* HF-treated amorphous HfO<sub>2</sub> with 3.3 HF/nm² adsorbed on a surface that started with 6.7 OH/nm², 1.20 nm² cell: r2SCAN+rVV10 (remark: a rebuilt layer, which a real surface needn't reach; one patch of a glass that a learned potential made) highest occupied energy level in the top half of the slab with respect to vacuum -6.31 eV, E<sub>CBM</sub> − E<sub>vac</sub> for the slab's top half -1.72 eV
* rutile TiO2 (P42/mnm), interstitial H next to interstitial H, charge +1, spin 1/2, about C1 symmetry, nucleus: O with 3 Ti at 1.87 to 2.03 Å, 2.03 Å from the atom with the most spin: DD-PBE0 on HSE06 geometries (remark: this charge is never the stable one; the sign means little, as η is near 1) C<sub>Q</sub>(¹⁷O) 1.22 MHz